First-principles data

According to LAK, Hf_Zr (8-fold site) in hexagonal Zr5Pb3 [P6_3/mcm] (10% Hf doping) has a density of states within about 0.4 eV of the Fermi level of 0.628 states/eV per atom.
At the N12 level, neutral antisite vanadium on the tantalum sublattice (site 1 of 2) in trigonal Ta2WVS8 [P3m1] (supercell size: 36 atoms) shows a density of states within about 0.4 eV of the Fermi level of 0.484 states/eV per atom, a spin polarisation near the Fermi level of -8.95 %, a net spin moment of the cell of 2.865 μB and a largest spin moment on one atom of 0.791 μB.
According to r²SCAN+D3(BJ), a sheet of VSn2PtS8 [Cm] (2 layers) has an ionization energy of 6.28 eV.
According to PBEsol, Ti_Si in orthorhombic copper zinc silicon sulfide [Pmn2_1] (1 of 4 replaced) has a calculated widest gap near the Fermi level of 1.061 eV and a calculated gap between filled and empty levels of 1.061 eV. Measurements on undoped Cu2ZnSiS4 (wurtz-stannite, Pmn21) find a band gap of 3.1 eV (indirect, E parallel to c, extrapolated to 0 K).
At the PBEsol level, neutral Te_As in tetragonal CuIn2AsTe2 [I-4m2] (supercell size: 30 atoms) shows a calculated gap between filled and empty levels of 0.000 eV.
According to HSE06+D3, a free-standing 2D crystal of orthorhombic ZrSnS3Se [Pmn2_1] (5 layers thick) (remark: doubtful) has an ionization energy of 6.70 eV.
According to BEEF-vdW, InAlBSb3 [Cm] (remark: doubtful: it includes the strain energy of another functional's geometry) has an energy of formation of 0.23 eV/atom.
At the LAK level, Bi_Nb (12-fold site) in tetragonal Nb5Te4 [I4/m] (1 of 15 replaced) (remark: doubtful: it includes the strain energy of another functional's geometry) shows a substitution energy of 2.35 eV.
According to PBEsol, tetragonal CoNi3Cu2Al6 [P4mm] has a bulk modulus of 160 GPa.
At the HSE06 level, rhombohedral Rb3SbF6 [R3] shows a calculated widest gap near the Fermi level of 5.716 eV and a calculated gap between filled and empty levels of 5.716 eV.
At the r²SCAN level, the monoclinic HfZrW2C4(010) surface [C2/m] (4.7 Å slab) shows a surface energy of 3.13 J/m2.
According to HSE06, Ga2Al10As3P5Sb4 [Cm] has a calculated band gap of 0.18 eV.
According to r²SCAN, La_Ce in rhombohedral KCeS2 [R-3m] (1 of 7 replaced) has a net spin moment of the cell of 6 μB and a largest spin moment on one atom of 0.980 μB.
At the r²SCAN+rVV10 level, neutral C_i in tetragonal La2Pd5P2 [P4/mmm] (36-atom supercell, referenced to the pure elements) (remark: doubtful: it includes the strain energy of another functional's geometry) shows a defect formation energy of 1.57 eV.
According to SevenNet-l3i5 (machine-learned potential), Sr_Ba in monoclinic Ba2Mg6In [C2/m] (1 of 8 replaced) has a substitution energy of 0.07 eV.
According to RS-DDH, CsSr2Nb3O10 [P4/mmm] has a calculated widest gap near the Fermi level of 3.702 eV and a calculated gap between filled and empty levels of 3.702 eV.